DFT results

Q: What does PET-OMat-S (machine-learned potential) give for YRu2P2 [P4/nmm]?
A: The volume is 16.0 Å³ per atom.

Q: What does r2SCAN+D3(BJ) give for Ge2H6O2S [Cmcm]?
A: The electron effective mass is 0.78 electron masses.

Task: estimate the PBEsol result for In4GeBi2Te [I-42m].
Answer: volume 35.0 Å³ per atom

Q: What does PBEsol give for VSe [Cmcm]?
A: The largest spin moment on one atom is 2.079 μB.

Q: What does r²SCAN give for Pt2PdNi4 [C2/m] (spin polarization neglected)?
A: The density of states within about 0.4 eV of the Fermi level is 1.889 states/eV per atom.

Q: What does LDA give for PtAg5 [P-62m]?
A: The density of states within about 0.2 eV of the Fermi level is 0.320 states/eV per atom.

Task: estimate the HSE06+D3 result for In3GaSe3S [Cm].
Answer: theoretical smallest direct gap 1.472 eV

Task: estimate the rev-vdW-DF2 result for ordered PBr1.5I1.5 [P-6] (at 3 gigapascals).
Answer: volume 28.5 Å³ per atom

Q: What does r²SCAN give for PtAl [R-3m]?
A: The elastic constant C13 is 140.2 GPa, the elastic constant C33 is 398.4 GPa, the elastic constant C44 is 78.43 GPa, the Poisson's ratio (Hill average) is 0.353, the longitudinal speed of sound in a polycrystal is 4.702 km/s and the transverse speed of sound in a polycrystal is 2.239 km/s.

Q: What does PBEsol give for Fe3Al [I4/mmm] (in the ferromagnetic phase)?
A: The lattice constant a is 3.987 Å, the lattice constant c is 11.40 Å, the density is 7.128 g/cm³ and the mean distance to the nearest neighbour is 2.445 Å.
In experiments on Fe3Al (Fm-3m), the density is 6.72 g/cm³.

Task: estimate the RPA@PBEsol result for Ni2AlB2 [Cmmm] (remark: doubtful: it includes the strain energy of another functional's geometry).
Answer: formation energy -0.16 eV per atom

Task: estimate the r2SCAN+D3(BJ) result for MgCd2ZnO4 [Pmm2].
Answer: hole mass (harmonic mean over directions) 0.954 m_e

Q: What does r²SCAN give for La2PtAs2 [P6_3/mmc] (+3% (0001) biaxial strain)?
A: The strain normal to the (0001) plane is -2.399 %.

Task: estimate the r2SCAN+rVV10 result for Hf3TiSe7Te [P3m1].
Answer: theoretical band gap 0.00 eV

Q: What does PBEsol give for PuO2 [I4_1/amd] (remark: doubtful)?
A: The density of states within about 0.2 eV of the Fermi level is 1.400 states/eV per atom and the spin polarisation near the Fermi level is 100 %.

Q: What does optB86b-vdW give for MnRh2In [P4/mmm] (+2% (001) biaxial strain)?
A: The volume is 15.4 Å³ per atom.